Computed values

formula & system & theory & remark & zinc-67 quadrupolar coupling C_Q [MHz] & η$_Q$ \\
\hline
InGaZnO$_4$ in a low-density amorphous state at 5.53 g/cm³ & Zn atom (bonded to 3 O; to 4 O without the defect; 3.23 Å from the defect) at an O vacancy holding one H (charge +1; as H on metal; the missing O was bonded to 2 In and 1 Ga; nearest metals In at 2.0 Å, In at 2.2 Å, Ga at 2.9 Å, Ga at 3.1 Å and Zn at 3.2 Å) & DFT-r2SCAN & such values missed their lab check; a learned potential made the glass & 49.4 & 0.81 \\